compound & system & method & remark & result \\
\hline
gas-phase reaction Pb(OtBu)4 → Pb(OtBu)3 + OtBu & - & a collision-limit estimate on PBE0-D3(BJ) & not checked against measurements & log10 of an upper bound on the high-pressure rate constant in s⁻¹ at 200 °C 1.0; log10 of an upper bound on the high-pressure rate constant in s⁻¹ at 300 °C 4.5; log10 of an upper bound on the high-pressure rate constant in s⁻¹ at 400 °C 7.0 \\
gas-phase reaction [ZrMe4]2 → 2 ZrMe4 & - & a collision-limit estimate on CCSD(T)//PBE0-D3(BJ) & not checked against measurements & log10 of an upper bound on the high-pressure rate constant in s⁻¹ at 200 °C 12.7 \\
gas-phase reaction ZrCl(NH2)3 → ZrCl(NH2)2 + NH2 & - & a collision-limit estimate on CCSD(T)//PBE0-D3(BJ) & not checked against measurements & log10 of an upper bound on the high-pressure rate constant in s⁻¹ at 200 °C -27.4; log10 of an upper bound on the high-pressure rate constant in s⁻¹ at 300 °C -19.5; log10 of an upper bound on the high-pressure rate constant in s⁻¹ at 400 °C -13.9 \\
gas-phase reaction SiH3(NiPr2) → SiH2(NiPr2) + H & - & a collision-limit estimate on ωB97M-V//PBE0-D3(BJ) & not checked against measurements & log10 of an upper bound on the high-pressure rate constant in s⁻¹ at 200 °C -24.7; log10 of an upper bound on the high-pressure rate constant in s⁻¹ at 300 °C -17.4; log10 of an upper bound on the high-pressure rate constant in s⁻¹ at 400 °C -12.3 \\
the gas-phase reaction GeH2(PH3) → GeH2 + PH3 & - & a collision-limit estimate on CCSD(T)//PBE0-D3(BJ) & not checked against measurements & log10 of an upper bound on the high-pressure rate constant in s⁻¹ at 200 °C 7.9; log10 of an upper bound on the high-pressure rate constant in s⁻¹ at 300 °C 9.4; log10 of an upper bound on the high-pressure rate constant in s⁻¹ at 400 °C 10.4 \\
gas-phase reaction Pd(mmp)2 → Pd(mmp) + mmp & mmp: 1-methoxy-2-methyl-2-propoxo & a collision-limit estimate on ωB97M-V//PBE0-D3(BJ) & not checked against measurements; unsure, as CCSD(T) disagrees & log10 of an upper bound on the high-pressure rate constant in s⁻¹ at 200 °C -11.5; log10 of an upper bound on the high-pressure rate constant in s⁻¹ at 300 °C -5.6; log10 of an upper bound on the high-pressure rate constant in s⁻¹ at 400 °C -1.4 \\
the gas-phase reaction [BeEt2]2 → 2 BeEt2 & - & a collision-limit estimate on CCSD(T)//PBE0-D3(BJ) & not checked against measurements & log10 of an upper bound on the high-pressure rate constant in s⁻¹ at 200 °C 9.0; log10 of an upper bound on the high-pressure rate constant in s⁻¹ at 300 °C 10.9; log10 of an upper bound on the high-pressure rate constant in s⁻¹ at 400 °C 12.2 \\
the gas-phase reaction Ga(NH2)(NMe2)2 → Ga(NMe2)2 + NH2 & - & a collision-limit estimate on r2SCAN-D4//PBE0-D3(BJ) & not checked against measurements & log10 of an upper bound on the high-pressure rate constant in s⁻¹ at 200 °C -19.1; log10 of an upper bound on the high-pressure rate constant in s⁻¹ at 300 °C -12.6; log10 of an upper bound on the high-pressure rate constant in s⁻¹ at 400 °C -8.0 \\
the gas-phase reaction Pt(CO)3(NMe3) → Pt(CO)2(NMe3) + CO & - & a collision-limit estimate on CCSD(T)//PBE0-D3(BJ) & not checked against measurements; at the collision or kT/h limit & log10 of an upper bound on the high-pressure rate constant in s⁻¹ at 300 °C 13.1; log10 of an upper bound on the high-pressure rate constant in s⁻¹ at 400 °C 13.1 \\
the gas-phase reaction [GaMe2Cl]2 → 2 GaMe2Cl & - & a collision-limit estimate on PBE0-D3(BJ) & not checked against measurements & log10 of an upper bound on the high-pressure rate constant in s⁻¹ at 200 °C 7.0; log10 of an upper bound on the high-pressure rate constant in s⁻¹ at 300 °C 9.0; log10 of an upper bound on the high-pressure rate constant in s⁻¹ at 400 °C 10.4 \\
gas-phase reaction TiBr4 → TiBr3 + Br & - & a collision-limit estimate on ωB97M-V//PBE0-D3(BJ) & not checked against measurements; unsure, as CCSD(T) disagrees & log10 of an upper bound on the high-pressure rate constant in s⁻¹ at 200 °C -12.4; log10 of an upper bound on the high-pressure rate constant in s⁻¹ at 300 °C -7.2; log10 of an upper bound on the high-pressure rate constant in s⁻¹ at 400 °C -3.5 \\
gas-phase reaction AlH3(OMe2) → AlH3 + Me2O & - & a collision-limit estimate on ωB97M-V//PBE0-D3(BJ) & not checked against measurements & log10 of an upper bound on the high-pressure rate constant in s⁻¹ at 200 °C 6.1; log10 of an upper bound on the high-pressure rate constant in s⁻¹ at 300 °C 8.0; log10 of an upper bound on the high-pressure rate constant in s⁻¹ at 400 °C 9.2 \\
gas-phase reaction MoO2Cl2(NHMe2) → MoO2Cl2 + HNMe2 & - & a collision-limit estimate on PBE0-D3(BJ) & not checked against measurements & log10 of an upper bound on the high-pressure rate constant in s⁻¹ at 200 °C 9.2; log10 of an upper bound on the high-pressure rate constant in s⁻¹ at 300 °C 10.8; log10 of an upper bound on the high-pressure rate constant in s⁻¹ at 400 °C 12.0 \\
the gas-phase reaction SnF4(NHMe2) → SnF4 + HNMe2 & - & a collision-limit estimate on ωB97M(2)//PBE0-D3(BJ) & not checked against measurements & log10 of an upper bound on the high-pressure rate constant in s⁻¹ at 200 °C 2.9; log10 of an upper bound on the high-pressure rate constant in s⁻¹ at 300 °C 5.6; log10 of an upper bound on the high-pressure rate constant in s⁻¹ at 400 °C 7.4 \\
the gas-phase reaction AgCl(NCMe) → AgCl + MeCN & NCMe: acetonitrile & a collision-limit estimate on r2SCAN-D4//PBE0-D3(BJ) & not checked against measurements & log10 of an upper bound on the high-pressure rate constant in s⁻¹ at 200 °C 3.2; log10 of an upper bound on the high-pressure rate constant in s⁻¹ at 300 °C 5.6; log10 of an upper bound on the high-pressure rate constant in s⁻¹ at 400 °C 7.4 \\
gas-phase reaction Sn(iPr)(NMe2)3 → Sn(NMe2)3 + iPr & - & a collision-limit estimate on ωB97M-V//PBE0-D3(BJ) & not checked against measurements & log10 of an upper bound on the high-pressure rate constant in s⁻¹ at 200 °C -5.8; log10 of an upper bound on the high-pressure rate constant in s⁻¹ at 300 °C -1.2; log10 of an upper bound on the high-pressure rate constant in s⁻¹ at 400 °C 2.0 \\